Calculated properties

[r2SCAN] Cu2ZnSnTe2Se2 (P1), (1-10) surface (remark: may be polar): surface energy = 0.41 J/m2
[r2SCAN] hexagonal BiZr5 (11-21) (P-62m): surface energy = 1.29 J/m2
[r2SCAN+rVV10] tiemannite (mercury selenide), (100) surface plane: surface energy = 0.25 J/m2
[r2SCAN+D4] AlC4N2H4Br3 (C2/c), (11-2) surface: surface energy = 0.15 J/m2
[r2SCAN] tetragonal Ni2MgLa2 (110) (P4/mbm), spin-restricted: surface energy = 0.99 J/m2
[r2SCAN] Ru3Ir7 (C2/m), (510) surface: surface energy = 2.64 J/m2
[r2SCAN] tetragonal NiTa4B (100) (P4/mcc), spin-restricted: surface energy = 2.88 J/m2
[r2SCAN] Ti3Al5 (P4/mmm), (201) surface: surface energy = 1.50 J/m2
[r2SCAN+rVV10] orthorhombic RuSc3Si3 (101) (Pnma): surface energy = 1.84 J/m2
[r2SCAN] cubic Al3GaAs4 (210) (P-43m): surface energy = 1.01 J/m2
[r2SCAN+rVV10] orthorhombic barium indate (Ba2In2O5) (Ima2), (010) surface plane: surface energy = 1.19 J/m2
[r2SCAN] Cr3N2 (R-3c), (01-12) surface: surface energy = 1.67 J/m2
[r2SCAN+rVV10] Ag3SbSe4 (I-42m), (110) surface: surface energy = 0.40 J/m2
[r2SCAN+D4] monoclinic AlBi2S4Br (10-1) (C2/m): surface energy = 0.26 J/m2
[r2SCAN+rVV10] ferroelectric lithium tantalate (11-20): surface energy = 1.71 J/m2
[r2SCAN] hexagonal Zr2Ge (10-11) (P-62m): surface energy = 1.98 J/m2
[r2SCAN] Zn3WN4 (Pmn21), (010) surface: surface energy = 0.98 J/m2
[r2SCAN] monoclinic MoGdO5 (100) (P2_1/c): surface energy = 0.52 J/m2
[r2SCAN] rhombohedral Al7Sc8CoF48 (101) (R-3): surface energy = 0.78 J/m2
[r2SCAN] A15 HgZr3 (321): surface energy = 1.90 J/m2
[r2SCAN] orthorhombic Sn3In3Ca2 (010) (Pmmm): surface energy = 0.54 J/m2
[r2SCAN] hexagonal InMg2 (0001) (P-62m): surface energy = 0.65 J/m2
[r2SCAN] LaCo8Si5 (I4/mcm), (211) surface: surface energy = 2.04 J/m2
[r2SCAN] ScMoGe (Pnma), (102) surface: surface energy = 2.08 J/m2
[r2SCAN] NaTl-type GaLi (331): surface energy = 0.70 J/m2
[r2SCAN] BaMg2(PO4)2 (P-3), (10-11) surface: surface energy = 0.50 J/m2
[r2SCAN] V3Ru4Si (R-3m), (10-11) surface: surface energy = 2.69 J/m2
[r2SCAN] hexagonal SnPt2Y (10-12) (P6_3/mmc): surface energy = 1.29 J/m2
[r2SCAN] YB3O6 (C2), (100) surface: surface energy = 0.84 J/m2
[r2SCAN] Na2ReO3 (C2/m), (130) surface (remark: perhaps lowered by a distortion): surface energy = 0.86 J/m2
[r2SCAN] orthorhombic ZnSc2N (001) (Cmcm): surface energy = 1.48 J/m2
[r2SCAN] BaGaF5 (P212121), (100) surface (remark: perhaps lowered by a distortion): surface energy = 0.51 J/m2